First-principles data

LaRuSi3 (I4mm) / DFT-r2SCAN / density of states within about 0.2 eV of the Fermi level: 0.350 states/eV per atom / Drude plasma energy (mean over directions): 4.264 eV / Drude plasma energy (in the basal plane): 3.841 eV / Drude plasma energy (along c): 5.005 eV / resistivity times mean free path, ρλ (mean over directions): 16.98 10⁻¹⁶ Ω m² / resistivity times mean free path, ρλ (in the basal plane): 20.72 10⁻¹⁶ Ω m²